Computed values

We ran DFT (PBEsol) on the (001) surface plane of PdNi in C2/m, monoclinic (slab thickness = 13.0 Å) and found that its mean distance to the nearest neighbour is 2.503 Å, its distance between the film's outermost nuclei is 11.50 Å and its shortest distance between two atoms is 2.455 Å.